Computed values

Formula & Symmetry & Case & Method & Remark & Result & measured \\
\hline
InGa3As2SbP & Pm & - & PBEsol & - & lowest optical phonon at the zone centre (negative if imaginary) 38.15 cm⁻¹ & - \\
BaGa2S2Te2 & Cccm & - & r2SCAN & - & static dielectric constant 10.9 & - \\
BaRuP & P4/nmm & - & r2SCAN & - & resistivity from phonons at 300 K (in the basal plane) 39.78 μΩ cm; resistivity from phonons at 300 K (along c) 70.88 μΩ cm; electron-phonon coupling constant λ 0.248; electrons' mean free path at 300 K 7.722 nm & - \\
In$_{2}$AlP$_{2}$Sb & P3m1 & - & HSE06 & - & formation energy -0.28 eV/atom & - \\
ilmenite-type ZnTiO$_{3}$ & - & +1.5% uniaxial deformation along [0001] & B3LYP & - & computed smallest direct gap 5.027 eV & unstrained ZnTiO3 (R-3): band gap = 3.1 eV \\
ordered Ga$_{0.6}$Al$_{0.4}$As$_{0.8}$Sb$_{0.2}$ & Imm2 & - & r2SCAN & - & electron effective mass 0.09 m_e & - \\
LiHfIrSi & F-43m & - & LDA & - & elastic constant C44 117.0 GPa; Poisson's ratio (Hill average) 0.299; longitudinal speed of sound in a polycrystal 5.040 km/s; transverse speed of sound in a polycrystal 2.700 km/s; elastic Debye temperature 371.8 K & - \\
RhPt$_{3}$Zn$_{4}$ & P4/mmm & - & LDA & - & formation energy -0.53 eV/atom & - \\
Y$_{2}$CuAu & Fm-3m & - & r2SCAN & - & density 8.272 g/cm³; mean distance to the nearest neighbour 3.057 Å; lattice constant a 7.061 Å; mean distance from the Au site to its 8 nearest neighbours 3.057 Å & - \\
MgZnSn2Sb4 & I-4 & at 4.5 GPa & PET-OMat-S (machine-learned potential) & - & lowest optical phonon at the zone centre (negative if imaginary) 22.55 cm⁻¹ & - \\
NaGaAs & C2/m & pressure: 3 GPa & PET-MAD-S 1.6 (machine-learned potential) & without LO-TO splitting & highest zone-center phonon 278 cm-1 & - \\
Sc2Zr2BiSb & I4mm & - & r2SCAN & - & volume 23.7 Å³/atom & - \\
Co$_{4}$PtNi & P6/mmm & - & LDA & - & computed band gap 0.00 eV & - \\
ordered Ba$_{0.5}$Ca$_{0.5}$Se & P6$_{3}$/mmc & - & LDA & without LO-TO splitting & highest zone-center phonon 250 cm-1 & - \\
NaIn3P2Te2 & P-4m2 & -3% biaxial strain in the (001) plane, other dimensions held & PBEsol & - & energy relative to the unstrained cell 16.28 meV/atom; mean in-plane stress, positive in tension -3.006 GPa & - \\
Pd$_{5}$Sn & R32 & - & r2SCAN & - & volume 15.6 Å³/atom & - \\
MnTe & Cmc2$_{1}$ & biaxial ε$_{∥}$ = +1.2%, (100) plane & AM05+U & - & largest spin moment on one atom 4.460 μB & unstrained MnTe (NiAs type, P63/mmc): ordered moment = 5 μB (for Mn) \\
ordered CdGeAs$_{0.5}$P$_{1.5}$ & C2 & - & HSE06 & - & lowest optical phonon at the zone centre (negative if imaginary) 61.48 cm⁻¹ & - \\
ZnSiO$_{3}$ & C2/m & - & PBEsol & - & lowest optical phonon at the zone centre (negative if imaginary) 108.6 cm⁻¹; mean electronic relative permittivity 3.775; mean lattice thermal conductivity at 300 K 10.55 W/(m K); mean lattice thermal conductivity at 300 K with a single isotope of each element 10.72 W/(m K); long-wavelength refractive index (mean over directions) 1.943 & ZnSiO3 (amorphous): refractive index = 1.65 (at 589 nm) \\
Sc$_{2}$BiSbO$_{8}$ & Cmmm & - & LDA & - & volume 11.9 Å³/atom & - \\
In$_{2}$GaAs$_{2}$Sb & P3m1 & - & PBEsol & - & density of states within about 0.2 eV of the Fermi level 0.068 states/eV per atom & - \\
Mg2SeTe & P3m1 & at 3 GPa & r2SCAN & - & change in volume -6.025 % & - \\
RbInSe & Cmcm & +1% uniaxial strain along [010] & MACE-MPA-0 (machine-learned potential) & - & energy relative to the unstrained cell 0.320 meV/atom; uniaxial stress, positive in tension 0.288 GPa & - \\
HfMn$_{3}$CuZn & R3m & - & r2SCAN & without LO-TO splitting & highest zone-center phonon 346 cm-1 & - \\